rhombohedral lithium hexachlorohafnate [R$\bar{3}$, rhombohedral] by HSE06+D3 → theoretical E$_{g}$^dir 5.698 eV
tetragonal Mg$_{5}$CdZn$_{4}$Sn$_{2}$ [I4/mmm, tetragonal], +0.8% biaxial strain in the (001) plane by r2SCAN → a-axis length 4.461 angstrom, cell length c 23.66 angstrom, crystallographic density D$_{x}$ 5.170 g/cm3, average distance from each atom to its closest neighbor 2.895 angstrom, shortest Mg–neighbor distance in the first coordination shell 2.831 angstrom, maximum first-shell Mg–neighbour separation r$_{max}$ 3.242 angstrom
cubic manganese fluorotitanate [Fm$\bar{3}$m, cubic], -1% uniaxial strain along [111] by MS-B86bl → volume 16.2 Å³ per atom
orthorhombic TiSi$_{2}$C$_{3}$ [Imm2, orthorhombic] by HSE06 (remark: without LO-TO splitting) → top zone-centre optical mode 812 cm^-1
trigonal In$_{3}$Ga$_{2}$AlN$_{6}$ [P3m1, trigonal] by LDA → CBM effective mass 0.08 mₑ
B19 MoRh [Pmma], +3% shear strain between [100] and [001] by r²SCAN+D3(BJ)-ATM → mean density of states in a window of roughly ±0.2 eV centred on E$_{F}$ 0.719 states/eV per atom, mean carrier speed at the Fermi energy 5.250 10⁵ m/s, energy relative to the unstrained structure 4.421 meV atom⁻¹, τ 3.299 GPa
Hg2SnTeSSe [No. 4] by r2SCAN → volume 32.6 Å³ per atom
scheelite hafnium germanate, -1.2% biaxial strain in the (001) plane by PBEsol → low-frequency dielectric constant 17.6
tetragonal CsKRb$_{2}$Li$_{4}$Te$_{4}$ [I4mm, tetragonal] by r2SCAN → CBM effective mass 0.27 mₑ
PbGeP2 [I-42d] by LDA → mean density of states in a window of roughly ±0.4 eV centred on E$_{F}$ 0.118 states/eV per atom
tetragonal SrCu$_{2}$GeP [I4mm, tetragonal], on the lattice of SrPd2GeP by r2SCAN → electrical resistivity at 300 K 29.7 μΩ cm
InSiTe3 [C2/m] by DSH → theoretical E$_{g}$^dir 1.351 eV
orthorhombic KLaGe$_{2}$O$_{6}$ [Imm2, orthorhombic] by HSE06 → E$_{form}$ -2.12 eV per atom
monoclinic MnZnP$_{2}$O$_{7}$ [C2, monoclinic] by r2SCAN → volume 11.1 Å³ per atom
trigonal La$_{2}$Ag$_{2}$SiAl [P3m1, trigonal] by r2SCAN → mean density of states in a window of roughly ±0.2 eV centred on E$_{F}$ 0.664 states/eV per atom, directionally averaged bare plasma frequency 2.895 eV, intraband plasma energy for polarisation parallel to the basal plane 3.328 eV, free-carrier plasma energy in the c direction 1.732 eV, orientation-averaged ρλ product 27.75 10⁻¹⁶ Ω m², in-plane ρλ product 21.14 10⁻¹⁶ Ω m²
monoclinic AgBrCl [P2$_{1}$/m, monoclinic], +1% uniaxial strain along [010] by r²SCAN+D3(BJ) → volume 25.7 Å³ per atom
rhombohedral BaCaBiBr [R$\bar{3}$m, rhombohedral] by r²SCAN+D4 → CBM effective mass 0.67 mₑ
rhombohedral Li$_{4}$Ge$_{4}$AsP$_{3}$ [R3m, rhombohedral] by HSE06 (remark: doubtful: the cell and its end members may not have kept one structure) → mixing energy relative to LiGeP and LiGeAs in the R3m structure 3.118 meV atom⁻¹
Mg2Hg2SSeTe2 [Cmm2, orthorhombic] by revTPSS → CBM effective mass 0.09 mₑ
tetragonal Pt$_{5}$Cu [P4/mmm, tetragonal], on the lattice of Au5Cu by HSE06 → theoretical band gap 0.00 eV
trigonal TiNb$_{2}$Si$_{2}$C$_{5}$ [P3m1, trigonal] by HSE06 → theoretical band gap 0.00 eV
orthorhombic InAl$_{2}$GaP$_{2}$Bi$_{2}$ [Amm2, orthorhombic] by r2SCAN → E$_{form}$ -0.19 eV per atom
MgHgCd2Te4 [Cm] by PET-OMat-S (machine-learned potential) → volume 36.0 Å³ per atom
BaPt3Ag2 [P6/mmm] by TM → mean density of states in a window of roughly ±0.2 eV centred on E$_{F}$ 0.335 states/eV per atom
rhombohedral SrCu$_{4}$P$_{2}$ [R$\bar{3}$m, rhombohedral] by HSE06 (remark: without LO-TO splitting) → top zone-centre optical mode 293 cm^-1
trigonal boron monosulfide [P$\bar{3}$m1, trigonal] by r²SCAN+rVV10 → crystallographic density D$_{x}$ 2.569 g/cm3, average distance from each atom to its closest neighbor 1.823 angstrom, a-axis length 3.049 angstrom, cell length c 6.883 angstrom, minimum pair distance r$_{min}$ around B sites 1.698 angstrom
tetragonal CaRhGe$_{3}$ [I4mm, tetragonal] by rSCAN (remark: doubtful: it includes the strain energy of another functional's geometry) → E$_{form}$ -0.55 eV per atom
rhombohedral Mg$_{2}$Zn$_{5}$S$_{7}$ [R3m, rhombohedral] by MACE-MPA-0 (machine-learned potential) → bulk modulus B$_{0}$ 66 GPa
tetragonal MgCu$_{2}$SiSe$_{4}$ [I$\bar{4}$2m, tetragonal] by LDA → E$_{form}$ -0.51 eV per atom
CsMg2GaSe4 [I-42m] by PBEsol → volume 28.0 Å³ per atom
orthorhombic CuNCO [Cmcm, orthorhombic] by r²SCAN+D4 → harmonic average of the effective mass of holes over crystal directions 1.129 mₑ
RbTcF6 [Fm-3m], +3% biaxial strain in the (110) plane, other dimensions held by HSE06 (remark: doubtful) → theoretical E$_{g}$^dir 2.157 eV